DFT results

Task: estimate the DFT-PBEsol result for Co6AlGa (space group P4/mmm) (1 + 1 superlattice).
Answer: magnetic moment 0.9 Bohr magnetons per atom

Task: estimate the DFT-PBEsol result for Y2BiO2 (space group I4/mmm) (remark: doubtful).
Answer: refractive index at 589 nm 1.609 and optical extinction coefficient at a wavelength of 589 nm 0.217

Task: estimate the DFT-r2SCAN result for monoclinic ordered KAu2As0.5P0.5 (space group C2) (3 + 3 superlattice).
Answer: mean atomic volume 31 Å^3/atom

Task: estimate the HISS result for a sheet of BSe (two layers, parallel, Se over Se).
Answer: CBM depth below vacuum 2.7 eV

Task: estimate the DFT-PBEsol result for orthorhombic CaPbCu4O6 (space group Pmm2) (1 + 1 superlattice).
Answer: mean atomic volume 13 Å^3/atom

Task: estimate the N12 result for MgZnPN3 (space group Cm) (1 + 1 superlattice).
Answer: hole effective mass m_h* harmonically averaged over directions 1.071 m₀

Q: What does DFT-r2SCAN give for orthorhombic ordered LaAuAl0.5In0.5Ga2 (space group Pmm2) (1 + 1 superlattice)?
A: The density of states within about 0.4 eV of the Fermi energy is 0.278 states/eV per atom.

Task: estimate the DFT-r2SCAN result for CoPdSi2 (space group P21).
Answer: calculated energy gap 0.0 eV

Q: What does PET-MAD-S 1.6 (machine-learned potential) give for trigonal Cs2Al2BiAsH2 (space group P3m1) (2 + 2 superlattice)?
A: The formation energy is -0.4 eV per atom.

Task: estimate the DFT-PBEsol result for WC-type ZrTe.
Answer: formation energy -1.0 eV per atom

Q: What does DFT-PBEsol give for WBC (space group P2/c) (2 + 2 superlattice)?
A: The density of states within about 0.4 eV of the Fermi energy is 0.331 states/eV per atom, the Hill shear modulus is 222.1 GPa, the E_VRH is 552.7 GPa, the Poisson's ratio (Hill) is 0.244, the longitudinal wave speed c_L in a polycrystal is 7.133 km/s and the v_t (polycrystal) is 4.148 km/s.

Task: estimate the PET-OMat-S (machine-learned potential) result for orthorhombic RuSiTe4 (space group Pca21) (2 + 2 superlattice).
Answer: B_0 64 GPa

Task: estimate the DFT-HSE06 result for orthorhombic TaRh2Ni (space group Amm2).
Answer: calculated energy gap 0.0 eV

Task: estimate the DFT-PBEsol result for triclinic ordered La2Se1.5S1.5 (space group P-1) (2 + 2 superlattice).
Answer: ρ 5.339 g/cm^3, avg. NN distance r_NN 2.859 Å, cell parameter a 8.046 Å, unit-cell edge length b 8.281 Å, lattice parameter c 8.309 Å and mean interatomic distance between selenium and its 4 nearest neighbouring atoms 3.006 Å

Q: What does DFT-PBEsol give for BaSrIn2Sn2H2 (space group Pc) (2 + 2 superlattice)?
A: The formation energy is -0.5 eV per atom.

Task: estimate the optB88-vdW result for trigonal Ir2In3 (space group P-3m1).
Answer: density of states within about 0.4 eV of the Fermi energy 0.572 states/eV per atom

Task: estimate the DFT-r2SCAN result for hexagonal Cu5Al (space group P-62m).
Answer: density of states within about 0.4 eV of the Fermi energy 0.273 states/eV per atom

Q: What does DFT-HSE06 give for monoclinic SnSi2Ge2C (space group Pc) (2 + 2 superlattice) (remark: doubtful: it includes the strain energy of another functional's geometry)?
A: The formation energy is 0.4 eV per atom.

Task: estimate the PET-OMAD-S (machine-learned potential) result for Zr4C (space group Pm-3m).
Answer: mean atomic volume 19 Å^3/atom

Q: What does r2SCAN+D3(BJ) give for trigonal GeInBiSe (space group P3m1)?
A: The calculated energy gap is 0.4 eV.

Q: What does DFT-PBEsol give for CuCo2Sn (space group P4/mmm)?
A: The longitudinal wave speed c_L in a polycrystal is 5.360 km/s, the v_t (polycrystal) is 2.788 km/s and the θ_D^el is 398.8 K.

Q: What does DFT-PBEsol give for orthorhombic ordered CsBa0.5Sr0.5Sb (space group Pccm) (1 + 1 superlattice)?
A: The mean atomic volume is 48 Å^3/atom.

Task: estimate the HSEsol result for CoNiSi2 (space group P21/m) (1 + 1 superlattice).
Answer: calculated energy gap 0.0 eV

Task: estimate the HSE06+D3(BJ) result for trigonal ordered SnS0.5Se1.25Te0.25 (space group P3m1).
Answer: density of states within about 0.4 eV of the Fermi energy 0.102 states/eV per atom

Task: estimate the DFT-r2SCAN result for Hf2TaNbMn4 (space group P4/mmm) (1 + 1 superlattice).
Answer: formation energy 0.0 eV per atom

Q: What does DFT-PBEsol give for ZrTiIr (space group Imma)?
A: The density of states within about 0.4 eV of the Fermi energy is 0.797 states/eV per atom.

Task: estimate the DFT-PBEsol result for CsCl-type RhIn.
Answer: density of states within about 0.4 eV of the Fermi energy 0.509 states/eV per atom

Task: estimate the DD-RSH-CAM result for monoclinic Ba2CPNIBr (space group Cm) (1 + 1 superlattice).
Answer: calculated energy gap 4.4 eV

Q: What does DFT (LDA) give for orthorhombic RuCo (space group Pmma) (remark: doubtful: it includes the strain energy of another functional's geometry)?
A: The formation energy is 0.1 eV per atom.

Task: estimate the BLYP result for cubic PtIn2 (space group Fm-3m).
Answer: calculated energy gap 0.0 eV

Task: estimate the DFT (LDA) result for RuSi2 (space group P4/mmm).
Answer: mean atomic volume 14 Å^3/atom

Q: What does vdW-DF-cx give for orthorhombic Ti4Ni3Pt3 (space group Amm2) (1 + 1 superlattice)?
A: The density of states within about 0.4 eV of the Fermi energy is 0.749 states/eV per atom.